Simulation summary

GeSb2Se2Te2, neutral Ge-on-Sb antisite (next to 6 Te) in a sheet, 28-atom supercell, referenced to the pure elements
functional: MACE-MPA-0+D3(BJ) (machine-learned potential)
defect formation energy: -0.13 eV

Sc2InAl2N5 [Cm], neutral In-on-Al antisite (6-fold site), 30-atom cell, from the pure elements
functional: DFT-PBE
defect formation energy: 3.24 eV

SrAl2B2O7 [R32, rhombohedral], neutral missing B atom, 36-atom supercell, referenced to the pure elements
functional: MACE-MPA-0 (machine-learned potential)
defect formation energy: 10.13 eV

ordered ZnS0.5Se0.5 [R3m, rhombohedral], neutral interstitial S, 28-atom supercell, referenced to the pure elements
functional: SevenNet-l3i5 (machine-learned potential)
defect formation energy: 1.78 eV

CdZnO2 [Cm], neutral Cd vacancy, under +3% of biaxial strain in the (10-10) plane (on the ordered crystal's own axes), 36-atom cell, from the pure elements
functional: SevenNet-0 (machine-learned potential)
defect formation energy: 4.16 eV

Ti2HfCN2 [P3m1, trigonal], neutral interstitial C, 24-atom supercell, referenced to the pure elements
functional: DFT-PBE
defect formation energy: 5.23 eV

HfSiC2 [R3m, rhombohedral], neutral F in an interstitial position, 28-atom supercell, referenced to the pure elements
functional: DFT-PBE
remark: doubtful: it includes the strain energy of another functional's geometry
defect formation energy: -1.06 eV

La5Pb3Cl [P6_3/mcm, hexagonal], neutral missing Cl atom, 36-atom supercell, referenced to the pure elements
functional: DFT-PBEsol
defect formation energy: 4.06 eV